{"formula": "Y-Pd-Au compound YPd6Au5", "sg": "Cmmm, no. 65", "xc": "r2SCAN", "mean Y Bader volume [Å3]": 12.9, "mean Pd Bader volume [Å3]": 16.2, "mean Au Bader volume [Å3]": 18.2}